WMoS4 (P-6m2, No. 187), shear strain of +5.4% between the [1-100] and [0001] directions
functional: DFT (r2SCAN)
hole effective mass (harmonic mean over directions): 0.646 mₑ

Mg3ZnO4 (Cmmm, No. 65), ε_[010] = -2.4%, uniaxial
functional: DFT (PBEsol)
E(ε) − E(0): 4.242 meV atom⁻¹
uniaxial normal stress (compression negative): -6.004 GPa